Computed values

| Crystal | System | Functional | Remark | Result |
|---|---|---|---|---|
| non-crystalline In-Zn oxide of metal composition In:Zn = 1:2 | O atom (bonded to 2 In and 1 Zn; to 2 In and 2 Zn without the defect; 2.74 Å from the defect) at an O vacancy with one H 2.6 Å away (charge -1; as H on metal; the missing O was bonded to 2 In and 1 Zn; the metals nearest to the vacant site are Zn at 1.7 Å, In at 1.7 Å, In at 1.9 Å, In at 3.2 Å and Zn at 3.7 Å) | DFT-r2SCAN | such values missed their lab check; a learned potential made the glass; metals trap two of the electrons, and in HSE06 such forms are almost never as stable as charge +1 | C_Q(¹⁷O) 4.73 MHz; asymmetry parameter η of the electric field gradient tensor 0.87 |
| amorphous In-Ga oxide (In:Ga = 1:5) | O atom (bonded to 1 In and 2 Ga at 1.83 to 2.43 Å), defect-free, quenched sample 6 | r²SCAN with semicore states | such values missed their lab check; a learned potential made the glass | C_Q(¹⁷O) 4.49 MHz |
| In-Ga-Zn oxide (amorphous, 5:1:3 metal atomic ratio) | O atom (bonded to 1 In and 2 Ga; 3.24 Å from the defect) at an O vacancy (charge 0; the missing O was bonded to 2 In, 1 Ga and 1 Zn; nearest metals In at 1.7 Å, In at 1.9 Å, Zn at 2.6 Å, Ga at 3.2 Å and Ga at 3.3 Å) | HSE06 on r²SCAN geometries | such values missed their lab check; a learned potential made the glass | C_Q(¹⁷O) 5.16 MHz |
| amorphous In-Zn oxide (In:Zn = 5:1) | O atom (bonded to 3 In and 1 Zn at 2.06 to 2.30 Å), defect-free, quenched sample 7 | r²SCAN with semicore states | such values missed their lab check; a learned potential made the glass | C_Q(¹⁷O) -1.62 MHz |
| amorphous Ga-Zn oxide (Ga:Zn = 2:1) | O atom (bonded to 3 Ga; 3.87 Å from the defect) at interstitial H (charge -1; as a hydroxyl; nearest metals Zn at 2.3 Å, Ga at 2.4 Å, Ga at 2.5 Å, Zn at 2.6 Å and Ga at 3.3 Å) | HSE06 on r²SCAN geometries | such values missed their lab check; a learned potential made the glass; it may ionize in a larger cell; metals trap two of the electrons | C_Q(¹⁷O) 5.07 MHz |
| In-Ga-Zn oxide (amorphous, 1:4:1 metal atomic ratio) | O atom (bonded to 1 In, 2 Ga and 1 Zn at 1.90 to 2.39 Å), defect-free, melt-quenched sample 8 | LAK on r²SCAN geometries | such values missed their lab check; a learned potential made the glass | C_Q(¹⁷O) -3.73 MHz |
| In-Ga-Zn oxide (amorphous, 1:3:6 metal atomic ratio) | O atom (bonded to 1 Ga and 3 Zn; 3.81 Å from the defect) at an O vacancy with one H 3.6 Å away (charge -1; as H on metal; the missing O was bonded to 4 Zn; the metals nearest to the vacant site are Zn at 1.6 Å, In at 1.6 Å, Zn at 1.9 Å, Zn at 3.3 Å and Zn at 3.5 Å) | LAK on r²SCAN geometries | such values missed their lab check; a learned potential made the glass; metals trap two of the electrons, and in HSE06 such forms are almost never as stable as charge +1 | C_Q(¹⁷O) 3.00 MHz |
| InGaZnO4 (amorphous, low density, 5.24 g/cm³) | O atom (neighbours Ga at 1.85 Å (which has 4 O), In at 2.06 Å (4 O), In at 2.10 Å (4 O); 2.82 Å from the defect) at an O vacancy with one H 3.7 Å away (charge -1; as H on metal; the missing O was bonded to 1 In and 2 Zn; the metals nearest to the vacant site are In at 1.7 Å, Zn at 1.8 Å, Zn at 1.9 Å, Zn at 2.5 Å and Zn at 3.2 Å) | DFT-r2SCAN | such values missed their lab check; a learned potential made the glass; metals trap two of the electrons, and in HSE06 such forms are almost never as stable as charge +1 | C_Q(¹⁷O) 4.35 MHz; asymmetry parameter η of the electric field gradient tensor 0.22 |